Simulation summary

According to r2SCAN on HSE06 geometries, a S-on-P substitution complexed with a S-on-P substitution (S(P)–S(P)) in zinc blende gallium monophosphide (F-43m) (charge +1, spin 1/2, about C2v symmetry, nucleus: Ga with 2 P at 2.39 to 2.40 Å and 2 S at 2.53 Å, with the most spin) (remark: this charge is never the stable one) has a net spin on the atom (in its Voronoi cell) of 0.305 electrons.
According to HSE, Se on Si's site next to interstitial F in diamond cubic Si (Fd-3m) (charge 0, spin 1/2, about Cs symmetry, nucleus: Si with 3 Si at 2.34 Å and 1 Se at 2.41 Å, 4.15 Å from the atom with the most spin) (remark: probably depends on the cell's size; sensitive to the k-mesh) has a net spin on the atom (in its Voronoi cell) of 0.064 electrons, a net s spin on the atom (in its PAW sphere) of 0.001 electrons, a net p spin on the atom (in its PAW sphere) of 0.019 electrons and a net d spin on the atom (in its PAW sphere) of 0.001 electrons.
According to HSE, a Ta-on-Hf substitution complexed with a H interstitial defect (Ta(Hf)–H(i)) in HfZrO4 (hafnium zirconate) (Pc) (polar orthorhombic phase, Hf and Zr in alternate (001) planes, charge -1, spin 1/2, about C1 symmetry, nucleus: Ta with 1 H at 1.82 Å and 7 O at 2.01 to 2.75 Å, part of the defect and with the most spin) has a net spin on the atom (in its Voronoi cell) of 0.667 electrons, a net s spin on the atom (in its PAW sphere) of 0.111 electrons, a net d spin on the atom (in its PAW sphere) of 0.668 electrons and a net f spin on the atom (in its PAW sphere) of 0.001 electrons.
At the HSE level, a N-on-As substitution complexed with a H interstitial defect (N(As)–H(i)) in zinc blende gallium monoarsenide (F-43m) (charge 0, spin 1/2, about C3v symmetry, nucleus: Ga with 4 As at 2.44 to 2.45 Å, 3.9 Å from the atom with the most spin, mean of 3 alike) shows a net spin on the atom (in its Voronoi cell) of 0.026 electrons, a net s spin on the atom (in its PAW sphere) of 0.008 electrons, a net p spin on the atom (in its PAW sphere) of 0.011 electrons and a net d spin on the atom (in its PAW sphere) of 0.004 electrons.
At the r2SCAN on HSE06 geometries level, Ge on Si's site next to Si on N's site in beta-Si3N4 (P63/m) (charge +2, spin 1/2, on the N site with 3 Si at a mean 1.74 Å, about Cs symmetry, nucleus: Si with 3 N at 1.72 to 1.75 Å, 2.5 Å from the atom with the most spin, mean of 2 alike) shows a net spin on the atom (in its Voronoi cell) of 0.168 electrons.
At the DD-PBE0 on HSE06 geometries level, a Hf-on-Si substitution complexed with a S-on-O substitution (Hf(Si)–S(O)) in α-quartz silicon(IV) oxide (charge -1, spin 1/2, about C1 symmetry, nucleus: Hf with 3 O at 1.94 to 1.97 Å and 1 S at 2.42 Å, part of the defect and with the most spin) (remark: this charge is never the stable one) shows a net spin on the atom (in its Voronoi cell) of 0.427 electrons.
According to PBEsol on HSE06 geometries, a N-on-O substitution complexed with a Si-on-Y substitution (N(O)–Si(Y)) in bixbyite yttrium sesquioxide (charge +3, spin 1/2, on the Y site with 6 O at a mean 2.28 Å, about C1 symmetry, nucleus: Y with 6 O at 2.17 to 2.66 Å, 3.48 Å from the atom with the most spin) has a net spin on the atom (in its Voronoi cell) of 0.006 electrons.
According to DD-PBE0 on HSE06 geometries, B on Si's site next to F on C's site in 4H-SiC (P63mc) (4H polytype, charge +1, spin 1/2, on the hexagonal site of Si and the quasi-cubic site of C, about C1 symmetry, nucleus: Si with 4 C at 1.88 to 1.89 Å, 2.89 Å from the atom with the most spin) (remark: this charge is never the stable one) has a net spin on the atom (in its Voronoi cell) of 0.023 electrons.